Computed values

Compound & Case & Functional & Remark & Thermodynamic threshold (T = 0 K) [eV] \\
\hline
gas-phase DI channel e⁻ + RuO(OH) → 2e⁻ + Ru(OH)⁺ + O & - & PBE0-D3(BJ)//ωB97X-D3(BJ) & not checked against measurements; a ground state's spin is unsure & 12.64 \\
the gas-phase ion-pair formation e⁻ + TiCl3Br → TiCl2Br⁺ + Cl⁻ + e⁻ & - & B2GP-PLYP-D3(BJ)//ωB97X-D3(BJ) & not checked against measurements & 9.14 \\
gas-phase ion-pair formation e⁻ + AlMe2(NH2) → AlMe(NH2)⁺ + CH3⁻ + e⁻ & - & ωB97M-V//ωB97X-D3(BJ) & not checked against measurements & 9.88 \\
gas-phase DEA pathway of Ru(C$_6$H$_6$)(C$_4$H$_6$) with Ru(C$_4$H$_6$)⁻ as the ionic fragment and C$_6$H$_6$ as the neutral fragment & ligand: butadiene & ωB97M-V//ωB97X-D3(BJ) & not checked against measurements & 2.71 \\
electron-impact fragmentation of HfCl$_2$(OH)$_2$ gas into the cation HfCl(OH)$_2$⁺ and the atomic anion Cl⁻ & - & CCSD(T)//ωB97X-D3(BJ) & not checked against measurements & 8.69 \\
the gas-phase dissociative electron attachment e⁻ + SiHCl3 → SiCl3 + H⁻ & - & CCSD(T)//ωB97X-D3(BJ) & not checked against measurements & 3.22 \\
gas-phase dissociative ionization e⁻ + GaF3(NHMe2) → GaF2(NHMe2) + F⁺ + 2 e⁻ & - & r²SCAN-D4//ωB97X-D3(BJ) & not checked against measurements & 23.12 \\
gas-phase ion-pair formation e⁻ + benzotriazole → C6H4N3⁺ (SMILES c1ccc2c(c1)[N]N=N2) + H⁻ + e⁻ & - & CCSD(T)//ωB97X-D3(BJ) & not checked against measurements; a ground state's spin is unsure & 12.69 \\
process AsFBr$_2$(g) + e⁻ → AsFBr(g) + Br⁺(g) + 2e⁻ & - & r²SCAN-D4//ωB97X-D3(BJ) & not checked against measurements & 14.58 \\
gas-phase ion-pair formation e⁻ + Ir(allyl)2 → Ir(allyl)⁺ + allyl⁻ + e⁻ & - & ωB97M-V//ωB97X-D3(BJ) & not checked against measurements & 10.05 \\
gas-phase DI channel e⁻ + CuF(NH$_2$) → 2e⁻ + Cu(NH$_2$)⁺ + F & - & ωB97M-V//ωB97X-D3(BJ) & not checked against measurements; the double hybrid and the other functionals disagree & 12.10 \\
gas-phase ion-pair formation e⁻ + VO(OiPr)2 → VO(OiPr)⁻ + OiPr⁺ (rearranged) + e⁻ & - & PBE0-D3(BJ)//ωB97X-D3(BJ) & not checked against measurements & 8.51 \\
gas-phase dissociative electron attachment e⁻ + TiCl4(SMe2) → TiCl3(SMe2) + Cl⁻ & - & ωB97M-V//ωB97X-D3(BJ) & not checked against measurements & -0.58 \\
gas-phase DI channel e⁻ + WOCl$_4$ → 2e⁻ + WCl$_4$⁺ + O & - & B2GP-PLYP-D3(BJ)//ωB97X-D3(BJ) & not checked against measurements & 14.37 \\
the gas-phase dissociative ionization e⁻ + SiFClI2 → SiFI2 + Cl⁺ + 2 e⁻ & - & B2GP-PLYP-D3(BJ)//ωB97X-D3(BJ) & not checked against measurements & 17.34 \\
gas-phase dissociative electron attachment e⁻ + GeCl3(dmae) → GeCl3 + dmae⁻ & dmae: 2-dimethylaminoethoxo & B2GP-PLYP-D3(BJ)//ωB97X-D3(BJ) & not checked against measurements & 2.16 \\